Simulation summary

With HSE06 on r2SCAN geometries, we obtain for an In atom (neighbours O at 2.06, 2.06, 2.11 and 2.14 Å; nearest metal Ga at 3.02 Å; 2.18 Å from the defect) at an O vacancy (charge +1; the missing O was bonded to 3 In; nearest metals In at 1.9 Å, In at 2.0 Å, In at 2.2 Å, Zn at 3.1 Å and In at 3.2 Å) in amorphous InGaZnO4 (remark: a learned potential made the glass; it may ionize in a larger cell; this form is never the stable one in HSE06) a local s spin magnetization inside the PAW sphere of 0.009 electrons, a n$_p$↑ − n$_p$↓ within the atomic PAW sphere of 0.004 electrons and a net spin of d character in the atom's projector augmented-wave sphere of 0.003 electrons.